First-principles data

* Ti3NbIr4Co4 (Imm2): PBEsol ΔE_f -0.57 eV/atom
* YPdAs (Pnma): PET-OMAD-S (machine-learned potential) ΔE_f -1.23 eV/atom